When Si6C5Ge [Cm] (+1% biaxial strain in the (001) plane) is calculated with PBE, the density of states within about 0.4 eV of the Fermi energy is 0.097 states/eV per atom, the energy difference ΔE with respect to the unstrained lattice is 2.902 meV atom⁻¹ and the average in-plane stress (tensile positive) is 4.009 GPa.